DFT results

Within DFT (LDA), a substitutional Ta impurity at the Mo site in ordered W0.5Mo0.5S0.5Te1.5 (P3m1, #156) (1/4 substitution) (remark: doubtful) is found to have a net magnetic moment of the simulation cell (spin only) of 0.110 μ_B and a highest spin magnetic moment among all atomic sites of 0.015 μ_B.